First-principles data

cubic Y2O3, potassium interstitial (K_i), in the lowest-lying minimum on its diffusion path; DFT (PBEsol) (remark: not checked against measurements); relaxation volume (charge +1, Fermi level at the valence band top): 13.4 Å³; relaxation volume (charge +1, Fermi level at the conduction band bottom): 17.5 Å³
GaAs, silver incorporated on the gallium sublattice (AgGa), ground-state structure at each charge state q; DD-r²SCAN; relaxation volume (charge -2, Fermi level at the valence band top): 7.3 Å³; relaxation volume (charge -2, Fermi level at the conduction band bottom): -29.2 Å³; slope of the formation energy with tensile biaxial strain in the (001) plane (charge -2, Fermi level at the valence band top): -39 meV/%; slope of the formation energy with tensile strain under uniaxial stress along [110] (charge -2, Fermi level at the valence band top): -19 meV/%